{"compound": "BaNiSb", "space_group": "P213", "system": "(110) surface, 9.7 Å film", "method": "MS0", "remark": "doubtful: it includes the strain energy of another functional's geometry", "γ_surf [J/m2]": 0.63}
{"compound": "monoclinic SnGe4", "space_group": "No. 8", "system": "substitutional Al impurity at the Sn site (AlSn) (site 1 of 2), substitution level 1/6", "method": "WC", "density of states within about 0.4 eV of the Fermi energy [states/eV per atom]": 0.143}
{"compound": "monoclinic Y2Nb2C3 (110) surface", "space_group": "No. 12", "system": "t_film = 9.7 Å", "method": "PBEsol", "calculated band gap [eV]": 0.00}
{"compound": "D03 triiron silicide", "system": "substitutional Mo impurity at the Fe site (MoFe) (next to 4 Fe and 4 Si), Mo doping level: 4.17%", "method": "PBEsol", "a [Å]": 5.558, "mean dopant-site bond length (CN = 8) [Å]": 2.484, "per-atom volume change ΔV/V_0 [%]": 1.615}
{"compound": "Mg3MnSn2Br18", "space_group": "P-1", "method": "PBEsol", "remark": "doubtful: it relaxed to a cell whose proportions differ from the given one's by over 8%", "hole effective mass m_h* harmonically averaged over directions [m_e]": 0.605, "largest local magnetic moment (spin contribution) [μB]": 2.843, "ΔE_mix vs. R-3 MgSnBr6 and R-3 MgMnBr6 [meV/atom]": 4.221}
{"compound": "hexagonal Co3Al (11-20) surface", "space_group": "No. 187", "system": "t_film = 3.8 Å", "method": "WC", "magnetization M [μB per atom]": 1.16}
{"compound": "monoclinic CaMg2Cu2 (001) surface", "space_group": "No. 12", "system": "t_film = 10.0 Å", "method": "r2SCAN+D3(BJ)", "work function Φ [eV]": 3.32}
{"compound": "Na3As-type sodium phosphide (10-10) surface", "system": "t_film = 4.3 Å", "method": "HSEsol", "conduction band minimum below the vacuum level [eV]": 2.01}